DFT results

With HSE06 on r2SCAN geometries, we obtain for an extra Ge atom in amorphous Si2N2O (Fermi level at mid-gap) (remark: not checked against measurements; a learned potential made the glass; no lower charge was tried; the guest binds to a flaw of the glass in some cells) a minimum-energy charge state q of 0.00 e. Calculations on an extra tungsten atom in fluorosilicate glass (SiOF) with F content of 7% (electron chemical potential at midgap) with r2SCAN+rVV10 on r2SCAN geometries (remark: not checked against measurements; the glass is a bond-switching model; no lower charge was tried) yield a minimum-energy charge state q of 0.00 e.